| crystal | case | functional | partial charge on In from IAO population analysis [e] | intrinsic atomic orbital charge on the ethylenediaminetetraacetate ligand [e] | net charge on the water ligand from IAO population analysis [e] | IAO charge on the most positive H [e] |
|---|---|---|---|---|---|---|
| aqueous [In(C₁₀H₁₃N₂O₈)(H₂O)] complex | capped trigonal prismatic, singlet, ligand bound by 2 amine N and 4 carboxyl O, protonated at carboxyl O; ligand, in any protonation state: ethylenediaminetetraacetate | ωB97M-V/SMD//B3LYP-D4 with no outer waters | 1.44 | -1.61 | 0.17 | 0.444 |